Simulation summary

V4Si4O13 [P-1] was studied in r2SCAN+U+rVV10, where its theoretical electronic band gap equals 0.14 eV.

Within HSE06, CsLi2(OH)3 [P21/m] is found to have a theoretical electronic band gap of 5.92 eV.

Within rev-vdW-DF2, As2TeS2 [C2/m] is found to have a theoretical electronic band gap of 0.70 eV.

Within r2SCAN+rVV10, Bi2InSe4I [Cmcm] is found to have a theoretical electronic band gap of 1.44 eV.

Rb3ScF6 [Fm-3m] was studied in HSE06, where its theoretical electronic band gap equals 8.40 eV.

Within r2SCAN+U, quadruple perovskite YCu3Mn4O12 is found to have a theoretical electronic band gap of 0.00 eV.

Within r2SCAN, RbBaSiO3(OH) [P21] is found to have a theoretical electronic band gap of 4.53 eV.

Mg2HgZn2Se5 [I-4m2] was studied in HSE06, where its theoretical electronic band gap equals 1.92 eV.

Within r2SCAN+rVV10, Ti5In2Sb [Fmmm] is found to have a theoretical electronic band gap of 0.00 eV.

palmierite-type Sr3(PO4)2 was studied in HSE06, where its theoretical electronic band gap equals 7.40 eV.

Within HSE06, cryolite-type Na3InF6 is found to have a theoretical electronic band gap of 7.64 eV.

Within r2SCAN, RuIrO4 [Cmmm] is found to have a theoretical electronic band gap of 0.00 eV.

Within HSE06, SiNF [Pmn21] is found to have a theoretical electronic band gap of 6.86 eV.

Within HSE06, Sc2Ti2O7 [C2/m] is found to have a theoretical electronic band gap of 5.44 eV.

Within GW (G0W0 from r2SCAN), LiInSe2 [R-3m] is found to have a theoretical electronic band gap of 1.99 eV. In the lab, LiInSe2 (Pna21) shows a band gap of 2.83 eV (298 K).

Within HSE06, B10F12 [I41/a] is found to have a theoretical electronic band gap of 4.50 eV.

NiPtSi2 [P2_1/m] was studied in r2SCAN, where its theoretical electronic band gap equals 0.00 eV.

Within HSE06, Sr5(BO3)3Br [C2221] is found to have a theoretical electronic band gap of 5.63 eV.

CuGa2AsSe2 [I-4m2] was studied in r2SCAN+rVV10, where its theoretical electronic band gap equals 0.22 eV.

cubic antiperovskite Ca3SbN was studied in HSE06, where its theoretical electronic band gap equals 1.09 eV.

Within HSE06, RaHfO3 [Pm-3m] is found to have a theoretical electronic band gap of 5.21 eV.

Within HSE06, AgFe2AlTe4 [I-42m] is found to have a theoretical electronic band gap of 2.10 eV.

SiAs4Te7 [P-3m1] was studied in HSE06, where its theoretical electronic band gap equals 0.33 eV.

Sr6Y2Al4O15 [P2/c] was studied in DD-r2SCANH with spin-orbit coupling, where its theoretical electronic band gap equals 7.42 eV.